- In6GaSn2 (C2/m), neutral Ga-on-In antisite (next to 9 In and 2 Sn), 27-atom cell: DFT (r2SCAN) mean outward relaxation of the nearest neighbours around the defect -0.069 angstrom, greatest distance moved by any host atom 0.106 angstrom
- chalcopyrite CdGeAs2, aluminum replacing germanium, substituted fraction x = 1/10: hybrid DFT (HSE06) ΔE_sub -0.31 eV